Ta₂BSe₂ in R3̄m, #166 was studied in LDA (VWN), where its average DOS within approximately ±0.2 eV of the Fermi level equals 0.353 states/eV per atom.
Cu₂Ag in P6₃/mmc, #194 was studied in TM, where its average DOS within approximately ±0.2 eV of the Fermi level equals 0.283 states/eV per atom.